Task: estimate the r2SCAN+rVV10 result for OsS2I12 (C2/m, monoclinic).
Answer: calculated band gap 0.24 eV

Task: estimate the M11 result for HgZn5S5Se (P3m1, trigonal) (-2.4% strain along [0001], no Poisson relaxation).
Answer: calculated band gap 6.81 eV

Task: estimate the SCAN result for ordered In0.5Al0.5P0.5As0.5 (P3m1, trigonal).
Answer: calculated band gap 1.25 eV

Task: estimate the mBEEF result for ordered Mg0.75Hg0.25Te0.25Se0.75 (Imm2, orthorhombic).
Answer: calculated band gap 1.11 eV

Q: What does GW (G₀W₀@r2SCAN) give for ordered Cd0.75Hg0.25S0.5Se0.5 (R3m, rhombohedral)?
A: The calculated band gap is 1.07 eV.

Q: What does DFT-r2SCAN give for ThSnSe3 (P21/m, monoclinic)?
A: The calculated band gap is 1.12 eV.

Task: estimate the HSE06@PBE result for Na4HgP2 (R-3m, rhombohedral) (under uniaxial strain of -0.75% in the [0001] direction).
Answer: calculated band gap 1.60 eV

Task: estimate the DFT-r2SCAN result for Sr3Zn4Si2 (C2/m, monoclinic) (biaxial ε_∥ = +0.75%, (001) plane).
Answer: calculated band gap 0.00 eV

Q: What does DFT-PBEsol give for potassium uranate (Cmmm, orthorhombic)?
A: The calculated band gap is 2.07 eV.

Task: estimate the M05 result for InSbSeTe2 (R3m, rhombohedral).
Answer: calculated band gap 1.28 eV

Q: What does MS-PBEl give for Al7InAs8 (P-3m1)?
A: The calculated band gap is 0.00 eV.

Q: What does DFT (LDA) give for AgScSeTe (R3m, rhombohedral)?
A: The calculated band gap is 0.21 eV.